Relaxed structures from a DFT study of a Si dangling bond (backed by two Si and one Ge, a model of the Pb1 centre) near the interface of SiO2 on Si0.5Ge0.5(001) strained to Si

They can include metastable forms and reference structures, such as a clean host or a free molecule. Learned potentials proposed many of the starting structures, and made any amorphous part.

A reaction's end (Ge44H8NO69Si89, net moment 1 μB), relaxed in HSE06:
211
Lattice="10.8886 0 0 0 10.8886 0 0.5626 0.159 30.5215" pbc="T T T"
O 2.856 8.176 0.138
O 8.361 2.691 0.262
Si 1.686 7.102 0.588
Si 3.927 9.335 0.628
Si 1.321 1.254 0.71
Si 4.409 4.156 0.65
Si 7.279 1.558 0.773
Si 9.429 3.805 0.844
Si 7.505 7.372 0.769
Si 9.147 9.123 0.752
Si 2.801 5.416 1.862
Ge 5.618 8.25 1.938
Si 8.304 5.518 2.004
Ge 0.14 8.25 1.971
Si 2.803 10.89 2.006
Ge 5.721 2.81 2.068
Si 8.281 10.84 2.116
Ge 0.101 2.655 2.165
Ge 4.198 6.791 3.299
Ge 4.205 1.406 3.36
Si 1.529 4.109 3.383
Ge 9.705 6.816 3.428
Si 1.485 9.578 3.435
Si 7.015 4.188 3.479
Si 6.873 9.578 3.475
Ge 9.614 1.294 3.555
Si 2.873 8.203 4.735
Si 2.879 2.795 4.777
Si 8.318 2.795 4.85
Ge 0.169 5.422 4.84
Ge 5.547 5.466 4.826
Si 8.298 8.223 4.783
Ge 5.526 0.034 4.862
Ge 0.14 10.842 4.926
Ge 1.541 1.423 6.219
Ge 6.954 1.425 6.233
Si 4.18 4.116 6.222
Si 9.658 4.101 6.245
Ge 1.562 6.847 6.199
Ge 6.965 6.859 6.213
Si 4.147 9.541 6.208
Si 9.598 9.518 6.258
Ge 5.573 2.808 7.634
Si 8.295 5.442 7.6
Si 2.86 5.457 7.624
Ge 11.028 8.203 7.619
Ge 5.57 8.252 7.621
Si 2.832 10.887 7.61
Si 8.281 10.901 7.626
Ge 0.154 2.79 7.657
Ge 4.169 1.398 8.994
Ge 9.625 1.39 9.039
Si 1.535 4.138 9.045
Si 6.974 4.131 9.03
Ge 4.19 6.846 9.036
Ge 9.64 6.805 9.011
Si 1.498 9.566 9.02
Si 6.942 9.59 9.037
Si 2.872 2.79 10.416
Si 8.295 2.797 10.437
Ge 5.593 5.457 10.435
Si 2.839 8.249 10.422
Si 8.296 8.213 10.37
Ge 5.545 10.938 10.425
Ge 11.014 10.885 10.443
Ge 11.028 5.449 10.452
Ge 1.544 1.405 11.818
Ge 6.912 1.449 11.847
Si 4.202 4.121 11.825
Si 9.645 4.111 11.845
Ge 6.994 6.855 11.826
Si 9.587 9.534 11.788
Si 4.151 9.613 11.815
Ge 1.521 6.866 11.855
Ge 5.572 8.288 13.147
Si 8.209 10.841 13.146
Ge 11.032 2.757 13.223
Si 2.889 5.454 13.216
Si 8.328 5.463 13.239
Ge 10.963 8.246 13.231
Ge 5.551 2.848 13.318
Si 2.854 10.934 13.273
Ge 9.595 1.272 14.486
Si 1.561 4.098 14.589
Ge 4.252 6.899 14.569
Si 1.443 9.604 14.611
Si 6.898 9.567 14.63
Ge 4.181 1.419 14.744
Si 7.002 4.193 14.687
Ge 9.617 6.851 14.693
Si 8.341 2.703 15.909
Si 2.818 8.252 15.909
Ge 11.088 5.442 15.99
Si 8.238 8.267 16.047
Si 10.927 10.886 15.977
Si 3.006 2.994 16.105
Ge 5.81 5.765 16.056
Ge 5.609 10.917 16.126
O 0.827 1.134 16.79
Si 9.982 3.729 17.158
Si 4.212 4.617 17.228
Si 1.812 6.644 17.255
Si 3.994 9.638 17.343
Si 9.407 9.773 17.346
Si 7.299 1.192 17.373
O 2.395 2.645 17.604
Ge 6.932 7.185 17.746
O 3.019 5.643 17.772
O 8.375 10.947 17.888
Si 0.798 2.336 17.971
H 3.06 10.588 18.01
O 4.986 4.014 18.537
O 1.082 7.192 18.613
O 6.739 2.008 18.672
O 9.938 8.918 18.656
H 1.487 4.671 18.84
Si 5.315 8.533 18.88
O 11.215 1.367 19.215
Si 6.259 3.407 19.316
N 1.187 3.836 19.327
O 7.528 4.432 19.384
O 9.604 6.33 19.391
Si 10.609 7.621 19.363
Si 8.012 5.981 19.597
O 5.937 9.775 19.775
H 2.009 3.55 19.851
H 0.459 4.097 19.98
O 4.676 7.494 19.992
Si 10.881 1.146 20.757
O 5.724 3.123 20.803
O 11.023 8.02 20.872
O 9.278 1.031 21.045
O 7.776 6.292 21.193
O 0.664 10.631 21.215
O 4.682 0.743 21.302
Si 5.608 10.315 21.267
O 0.579 2.384 21.612
O 3.184 2.835 21.573
Si 4.505 7.587 21.603
Si 4.701 2.299 21.729
Si 10.912 9.294 21.855
O 3.012 7.067 21.963
O 4.799 9.129 22.034
O 7.005 10.717 21.955
O 9.336 9.548 22.142
O 1.535 4.758 22.19
Si 8.571 10.972 22.162
Si 1.787 3.141 22.357
O 5.545 6.653 22.402
Si 7.039 6.098 22.629
Si 2.354 5.949 22.929
O 7.003 4.542 23.094
O 5.245 2.519 23.235
O 0.798 9.019 23.234
O 8.788 0.786 23.59
O 3.564 5.186 23.674
O 7.723 6.941 23.836
O 1.782 2.597 23.86
Si 6.257 3.475 24.064
O 1.432 6.636 24.052
Si 0.686 8.003 24.476
H 2.206 3.108 24.556
O 10.044 7.659 24.761
O 7.293 2.533 24.855
Si 8.142 1.169 25.006
O 5.421 4.294 25.186
Si 4.016 5.074 25.209
Si 8.581 7.194 25.187
O 7.195 10.824 25.488
O 1.338 8.654 25.78
O 2.83 4.192 25.887
O 4.148 6.537 25.851
O 9.375 1.449 26.01
O 8.689 5.802 26.022
O 7.968 8.369 26.131
O 5.456 8.834 26.246
Si 6.902 9.551 26.448
H 2.856 10.588 26.367
O 0.799 2.71 26.71
Si 4.575 7.655 26.94
Si 2.154 9.433 26.934
Si 10.188 2.242 27.15
Si 2.079 3.57 27.178
O 9.373 3.61 27.48
Si 8.986 5.188 27.491
O 3.246 8.367 27.528
O 3.158 2.617 27.902
O 5.319 4.175 27.946
O 6.94 10.154 27.959
O 1.669 4.79 28.135
O 10.221 6.032 28.148
O 5.437 6.855 28.062
O 1.116 9.956 28.062
O 5.434 1.471 28.259
O 10.368 1.182 28.366
O 7.636 5.365 28.357
Si 4.62 2.834 28.551
Si 6.054 5.465 28.626
Si 6.185 0.239 29.011
Si 0.593 5.557 29.06
Si 11.043 10.771 29.075
O 9.936 9.759 29.696
O 1.396 6.753 29.79
O 5.099 10.242 29.825
H 7.777 7.293 29.86
O 7.26 0.921 29.994
O 4.475 3.137 30.132
O 10.885 4.512 30.121
O 5.785 5.395 30.226
H 2.483 2.314 30.252
O 0.978 0.356 30.373

A reaction's end (Ge44H8NO69Si89, net moment 1 μB), relaxed in HSE06:
211
Lattice="10.8886 0 0 0 10.8886 0 0.5626 0.159 30.5215" pbc="T T T"
O 2.856 8.167 0.135
O 8.366 2.683 0.256
Si 4.381 4.161 0.641
Si 1.684 7.095 0.586
Si 3.928 9.324 0.63
Si 1.316 1.238 0.709
Si 9.135 9.113 0.748
Si 7.274 1.556 0.763
Si 9.434 3.795 0.843
Si 7.496 7.362 0.769
Si 2.788 5.413 1.871
Ge 5.613 8.239 1.946
Ge 5.708 2.81 2.049
Si 8.302 5.508 1.999
Ge 0.131 8.244 1.963
Si 2.802 10.881 2.003
Si 8.268 10.832 2.109
Ge 0.102 2.644 2.167
Ge 4.191 6.782 3.307
Ge 4.2 1.404 3.356
Si 1.522 4.102 3.389
Ge 9.698 6.812 3.426
Si 1.478 9.57 3.43
Ge 9.605 1.283 3.549
Si 7.006 4.18 3.468
Si 6.868 9.573 3.478
Si 2.864 8.197 4.736
Si 2.874 2.789 4.782
Si 8.308 2.788 4.84
Ge 0.16 5.416 4.841
Ge 5.544 5.456 4.828
Si 8.293 8.218 4.784
Ge 5.519 0.029 4.861
Ge 0.131 10.833 4.922
Ge 1.53 1.416 6.218
Ge 6.951 1.418 6.232
Si 4.176 4.11 6.227
Si 9.646 4.092 6.239
Ge 1.557 6.838 6.203
Ge 6.961 6.853 6.216
Si 4.137 9.534 6.206
Si 9.594 9.51 6.262
Ge 5.572 2.8 7.636
Si 2.856 5.45 7.627
Si 8.288 5.43 7.596
Ge 5.561 8.247 7.62
Ge 11.024 8.197 7.622
Si 2.818 10.873 7.602
Si 8.276 10.894 7.623
Ge 0.142 2.79 7.654
Ge 4.152 1.387 8.981
Ge 9.61 1.393 9.041
Si 1.527 4.135 9.046
Si 6.977 4.123 9.032
Ge 4.179 6.845 9.046
Ge 9.631 6.793 9.007
Si 1.499 9.555 9.026
Si 6.938 9.585 9.034
Si 2.867 2.786 10.403
Si 8.285 2.794 10.45
Ge 5.598 5.451 10.431
Si 2.837 8.25 10.437
Si 8.289 8.204 10.357
Ge 5.523 10.922 10.408
Ge 11.011 10.883 10.433
Ge 11.028 5.447 10.456
Ge 1.561 1.385 11.808
Ge 6.866 1.445 11.837
Si 4.193 4.117 11.806
Si 9.647 4.11 11.85
Ge 6.996 6.851 11.828
Si 9.578 9.528 11.763
Si 4.147 9.613 11.83
Ge 1.525 6.857 11.872
Si 8.147 10.794 13.08
Ge 11.059 2.756 13.2
Si 2.905 5.433 13.207
Si 8.332 5.463 13.238
Ge 5.566 8.277 13.161
Ge 10.976 8.292 13.216
Ge 5.505 2.851 13.323
Si 2.868 10.941 13.292
Ge 9.554 1.235 14.348
Si 1.628 4.054 14.588
Ge 4.242 6.882 14.59
Si 6.909 9.547 14.644
Si 1.477 9.607 14.632
Si 6.978 4.194 14.662
Ge 9.636 6.884 14.665
Ge 4.157 1.435 14.816
Si 8.313 2.631 15.792
Ge 0.343 5.516 15.889
Si 2.821 8.237 15.947
Si 10.829 10.847 15.856
Ge 5.798 5.736 16.076
Si 8.244 8.249 16.074
Ge 5.628 10.913 16.134
Si 2.997 3.015 16.224
O 0.481 1.347 16.599
Si 9.655 4.144 16.895
Si 4.233 4.629 17.34
Si 4.009 9.641 17.347
Si 7.323 1.191 17.366
Si 1.856 6.636 17.351
Si 9.411 9.766 17.353
H 8.705 5.083 17.515
O 2.255 2.653 17.735
Ge 6.925 7.17 17.777
O 8.435 0.099 17.905
O 3.054 5.652 17.893
Si 0.818 2.012 17.986
H 3.079 10.6 18.018
N 10.508 3.347 18.37
O 5.064 4.049 18.628
O 6.856 2.071 18.662
O 1.085 7.198 18.672
O 9.975 8.958 18.68
H 10.968 4.087 18.905
Si 5.327 8.555 18.894
H 9.779 2.988 18.99
O 0.553 0.998 19.191
Si 6.348 3.428 19.375
Si 10.64 7.681 19.429
O 7.622 4.444 19.509
O 9.626 6.399 19.502
Si 8.029 6.031 19.679
O 5.963 9.818 19.75
O 4.699 7.55 20.04
Si 11.053 1.122 20.764
O 5.861 3.072 20.855
O 11.088 8.143 20.914
O 9.444 1.083 21.014
O 0.723 2.563 21.205
Si 5.689 10.365 21.249
O 4.707 0.751 21.319
O 7.779 6.347 21.267
O 3.295 2.913 21.529
O 0.817 10.719 21.461
Si 4.764 2.308 21.746
Si 4.562 7.654 21.653
O 7.108 10.836 21.835
O 1.642 4.923 21.919
O 3.047 7.249 22.049
Si 10.989 9.354 21.974
Si 8.654 0.19 22.14
Si 1.842 3.311 22.109
O 4.973 9.168 22.081
O 9.412 9.653 22.201
O 5.529 6.634 22.434
Si 7.027 6.105 22.687
Si 2.371 6.026 22.86
O 7.015 4.543 23.133
O 5.267 2.508 23.268
O 0.82 9.017 23.359
O 8.78 0.941 23.549
O 1.573 2.786 23.602
O 3.528 5.199 23.624
O 7.67 6.957 23.903
O 1.372 6.574 23.994
Si 6.25 3.487 24.106
H 1.993 3.204 24.359
Si 0.668 7.923 24.531
O 10.017 7.605 24.763
O 7.265 2.554 24.935
Si 8.138 1.196 25.004
O 5.378 4.327 25.176
Si 3.964 5.093 25.169
Si 8.558 7.179 25.238
O 7.23 10.8 25.425
O 2.778 4.201 25.826
O 4.096 6.557 25.817
O 1.315 8.473 25.88
O 9.373 1.431 26.01
O 8.654 5.782 26.057
O 7.992 8.375 26.178
O 5.475 8.821 26.195
H 2.763 10.514 26.266
Si 6.909 9.558 26.427
O 0.791 2.693 26.665
Si 4.59 7.653 26.907
Si 2.138 9.373 26.946
Si 10.193 2.225 27.147
Si 2.063 3.569 27.133
O 9.38 3.59 27.49
Si 8.979 5.163 27.521
O 3.296 8.387 27.544
O 3.151 2.627 27.851
O 5.318 4.165 27.931
O 6.918 10.187 27.921
O 5.468 6.835 28
O 1.648 4.779 28.1
O 1.129 9.933 28.077
O 10.211 6.021 28.161
O 5.401 1.468 28.265
O 10.39 1.165 28.356
O 7.637 5.324 28.397
Si 4.596 2.838 28.539
Si 6.048 5.452 28.618
Si 6.172 0.244 29.007
Si 0.596 5.542 29.057
Si 11.044 10.75 29.081
O 9.924 9.744 29.686
O 1.411 6.735 29.777
O 5.111 10.225 29.825
H 7.756 7.289 29.861
O 7.259 0.929 29.973
O 4.43 3.155 30.115
O 10.899 4.494 30.119
H 2.462 2.281 30.225
O 5.739 5.41 30.209
O 0.962 0.332 30.388
